Simulation summary

solid C9H27Ge3P (SMILES [CH3][Ge]([CH3])([CH3])[P]([Ge]([CH3])([CH3])[CH3])[Ge]([CH3])([CH3])[CH3]) (molecular crystal, space group P21/c, Z = 4 in the primitive cell, hypothetical structure based on the Si analogue) was studied in rev-vdW-DF2 (remark: this method missed its lab check on differences between like compounds), where its zero-point energy change on sublimation equals -1.9 kJ/mol.

Within rev-vdW-DF2, solid Cd(diglyme)(hfac)2 (molecular solid, P1̄, 4 f.u. per primitive cell) (remark: this method missed its lab check on differences between like compounds) is found to have a zero-point energy change on sublimation of -4.3 kJ/mol.